Computed values

Crystal  System  Method  Remark  Segregation energy from a substitutional site in bulk Mo (negative if bound) [eV]
In at the [1-10] Σ11 (332) symmetric tilt grain boundary in bcc Mo  substituted for the most compressed Mo atom, one solute atom per 0.93 nm² of grain boundary  r²SCAN  this method missed its lab check  0.34